We ran HISS on a neutral gold-on-palladium antisite (site 2 of 2) in tetragonal AuPd5Sr8 in No. 82 (28 atoms/cell) and found that its mean density of states in a window of roughly ±0.4 eV centred on E_F is 0.434 states/eV per atom.
Measurements on bulk Mo0.8W0.2Se2 (alloy, P63/mmc) find a smallest direct gap of 1.55 eV (single crystal, 300 K, A exciton transition energy, exciton binding not added, piezoreflectance). We ran HSEsol on a sheet of WMo4Se10 in Cm (1 layer) and found that its calculated band-gap energy is 1.92 eV.
We ran DFT-HSE06 on silicon replacing gallium (site 4 of 4) in monoclinic Al3Ga4N8Sc in No. 8 (1 of 8 replaced) (remark: doubtful: the moment doesn't fit the electron count, so bands are partly filled on this k-mesh) and found that its calculated width of the largest electronic gap close to E_F is 3.625 eV, its calculated HOMO-LUMO gap is 0.000 eV, its net spin magnetisation per cell is 0.750 μ_B and its largest single-site spin moment (m_max) is 0.191 μ_B.
We ran HSEsol on ruthenium replacing cobalt in hexagonal CoGeMn in No. 194 (1 of 12 replaced) and found that its mean density of states in a window of roughly ±0.4 eV centred on E_F is 0.279 states/eV per atom, its near-E_F spin polarization is 1.84 %, its net spin magnetisation per cell is 53.28 μ_B and its largest single-site spin moment (m_max) is 3.766 μ_B.